When LaTe (space group Fm-3m) (on the lattice of LaSe) is calculated with DFT-LDA, the density of states within about 0.2 eV of the Fermi level is 0.465 states/eV per atom, the mean Fermi velocity is 9.593 10⁵ m/s, the elastic constant C11 is 369.2 GPa, the elastic constant C12 is 25.99 GPa and the elastic constant C44 is 0.18 GPa. We ran SCAN on B2 NiAl (space group Pm-3m) (at 8 GPa) and found that its density of states within about 0.2 eV of the Fermi level is 0.375 states/eV per atom and its mean Fermi velocity is 7.891 10⁵ m/s. We ran r2SCAN meta-GGA on Cd3Se2Te (space group P-3m1) and found that its density of states within about 0.2 eV of the Fermi level is 0.164 states/eV per atom. We ran DFT (PBEsol) on CTa4 (space group Pm-3m) and found that its density of states within about 0.2 eV of the Fermi level is 0.813 states/eV per atom. We ran DFT (PBEsol) on perovskite-type BRh3Y (space group Pm-3m) (+4.5% biaxial strain in the (110) plane) and found that its density of states within about 0.2 eV of the Fermi level is 0.717 states/eV per atom, its energy relative to the unstrained cell is 56.71 meV/atom and its mean in-plane stress, positive in tension is 13.39 GPa. We ran PW91 on AuPd3Sn2 (space group P-3m1) and found that its density of states within about 0.2 eV of the Fermi level is 0.321 states/eV per atom. When Cu3Se2 (space group P-421m) (+1.5% biaxial strain in the (001) plane) is calculated with DFT (PBEsol), the density of states within about 0.2 eV of the Fermi level is 0.836 states/eV per atom, the energy relative to the unstrained cell is 1.704 meV/atom and the mean in-plane stress, positive in tension is 1.096 GPa. When S2Se2TiW (space group P-6m2) (on the lattice of WNbS2Se2) is calculated with RPBE, the density of states within about 0.2 eV of the Fermi level is 0.199 states/eV per atom. We ran r2SCAN meta-GGA on GeSi3Ti3Zr (space group Pm) (+0.75% biaxial strain in the (010) plane) and found that its density of states within about 0.2 eV of the Fermi level is 0.279 states/eV per atom. We ran DFT (PBE) on CuIn2Sn (space group C2/m) (at 0.5 GPa) and found that its density of states within about 0.2 eV of the Fermi level is 0.404 states/eV per atom and its mean Fermi velocity is 10.93 10⁵ m/s. We ran DFT (PBE) on NbRu (space group P4/mmm) (+0.5% uniaxial strain along [110]) and found that its density of states within about 0.2 eV of the Fermi level is 1.164 states/eV per atom, its mean Fermi velocity is 4.635 10⁵ m/s, its energy relative to the unstrained cell is 0.177 meV/atom and its uniaxial stress, positive in tension is 0.778 GPa. We ran r2SCAN meta-GGA on Cu3Au-type Ni3Pt and found that its density of states within about 0.2 eV of the Fermi level is 1.225 states/eV per atom, its spin polarisation near the Fermi level is -75.55 %, its shear modulus (Hill average) is 93.56 GPa, its Young's modulus (Hill average) is 246.4 GPa, its elastic constant C11 is 321.7 GPa and its elastic constant C12 is 175.3 GPa.